DFT results

At the r2SCAN level, HgBeS2 [Cm, No. 8] (+1.5% biaxial strain in the (001) plane, other dimensions held) shows an energy difference ΔE with respect to the unstrained lattice of 4.186 meV/atom and a ⟨σ∥⟩ (tension positive) of 2.234 GPa.

At the WC level, CoTiGe [P6_3/mmc, No. 194] shows a N(E) within ~0.2 eV of EF of 0.851 states/eV per atom.

According to r2SCAN, BiOsBa2O6 [R-3, No. 148] (remark: not the ground state) has a lowest zone-centre optic mode frequency (negative when imaginary) of 38.53 cm^-1.

At the vdW-DF3-opt1 level, BiAgCaSr [F-43m, No. 216] shows a formation energy from the elements of -0.68 eV/atom.

According to rigid-ion Morse (force field), ordered Mg0.5Zn0.5O [P3m1, No. 156] (1 + 1 superlattice) has an atomic volume of 11.8 Å³ per atom.

According to vdW-DF-cx+SOC, Ti2GaB6 [R-3m] has a N(E) within ~0.2 eV of EF of 0.202 states/eV per atom.

At the vdW-DF-C09 level, Al3IrLa [I4mm, No. 107] (on the lattice of LaIrGa3) shows a N(E) within ~0.2 eV of EF of 0.630 states/eV per atom.

At the LDA level, Na2SiTeO6 [R3, No. 146] (remark: doubtful: it includes the strain energy of another functional's geometry) shows a formation energy from the elements of -2.18 eV/atom.

According to r2SCAN, AlAuS2 [C2/c, No. 15] (remark: without LO-TO splitting) has a maximum zone-center phonon frequency (no LO-TO splitting) of 451 cm^-1.

At the HSE06 level, Ag2TiSb [P4/mmm, No. 123] shows a compression modulus of 103 GPa.

In experiments on In2Ge2O7 (C2/m), the band gap is 4.43 eV. According to HSE06, pyrochlore In2Ge2O7 has a calculated band gap Eg of 3.15 eV.

At the HISS+SOC level, L12 TiPt3 [Pm-3m] (at 4 GPa) shows a lowest zone-centre optic mode frequency (negative when imaginary) of 112.6 cm^-1.

At the HSE06 level, LaNi2As2 [I4/mmm] shows a calculated band gap Eg of 0.00 eV.

At the HSE06 level, Au4SrSb [F-43m, No. 216] shows a formation energy from the elements of -0.41 eV/atom.

At the optB88-vdW level, CrGe2 [Fmmm, No. 69] shows a N(E) within ~0.4 eV of EF of 0.396 states/eV per atom.

At the r2SCAN level, Ga4PAsSb2 [Pmm2, No. 25] shows a lowest zone-centre optic mode frequency (negative when imaginary) of 59.35 cm^-1.

At the rVV10 level, RhZrHf2 [P4/mmm, No. 123] (-1.6% uniaxial strain along [110]) shows an atomic volume of 20.2 Å³ per atom.

Experiment gives AlNi (Pm-3m) a bulk modulus of 166 GPa. At the PET-OMAD-S (machine-learned potential) level, AlNi [Pmmn, No. 59] shows a compression modulus of 144 GPa.

At the PET-OMat-S (machine-learned potential) level, In2SSe2 [I4_1md, No. 109] (remark: without LO-TO splitting) shows a maximum zone-center phonon frequency (no LO-TO splitting) of 328 cm^-1.

At the PBEsol level, AlTi [P2_1/m, No. 11] (remark: doubtful: it relaxed to a cell whose proportions differ from the given one's by over 8%) shows an electron-phonon coupling parameter of 0.368 and an electronic MFP λe (T = 300 K) of 4.231 nm.

According to r2SCAN, Cd3Hg2Se3Te2 [Cm] (remark: without LO-TO splitting) has a maximum zone-center phonon frequency (no LO-TO splitting) of 184 cm^-1.

According to r²SCAN+SOC, VNbTa4N6 [P-6, No. 174] has a N(E) within ~0.4 eV of EF of 0.174 states/eV per atom.

At the PBEsol level, ordered Mg0.2Zn0.8Se [I-4m2, No. 119] (-3% biaxial strain in the (001) plane) shows an atomic volume of 22.5 Å³ per atom.

At the r2SCAN level, Al3YN4 [I-42m, No. 121] (on the lattice of YGa3N4) shows a low-frequency dielectric constant of 11.0.

According to MACE-MPA-0 (machine-learned potential), MgBa2O3 [P-3m1, No. 164] (remark: without LO-TO splitting) has a maximum zone-center phonon frequency (no LO-TO splitting) of 437 cm^-1.

According to LDA, GaSr2O4 [I4/mmm, No. 139] (remark: doubtful: the average over energy may be far from the value at the Fermi level itself, and can even change the other way) has a N(E) within ~0.2 eV of EF of 1.352 states/eV per atom.

According to PBEsol, BaGaNbO5 [C2/c] has an atomic volume of 14.3 Å³ per atom.

According to r²SCAN-L, PtHfS2Se2 [P3m1, No. 156] (remark: doubtful: it includes the strain energy of another functional's geometry) has a formation energy from the elements of -1.01 eV/atom.

According to PET-OMAD-S (machine-learned potential), Al4BP5 [R3m, No. 160] has a lowest zone-centre optic mode frequency (negative when imaginary) of 70.29 cm^-1.

At the SevenNet-l3i5 (machine-learned potential) level, TaHfF6 [Fm-3m, No. 225] shows an atomic volume of 18.2 Å³ per atom.

At the HSE06 level, HfNbTa2Ge2 [Cmcm] shows a N(E) within ~0.4 eV of EF of 0.317 states/eV per atom.

At the r2SCAN level, MgCd6S7 [R3m, No. 160] shows a lowest zone-centre optic mode frequency (negative when imaginary) of 23.13 cm^-1.